When gaseous RhMeF2 (name: difluoro(methyl)rhodium) is calculated with ωB97M-V without VV10//ωB97X-D3(BJ), the dipole moment is 0.99 D.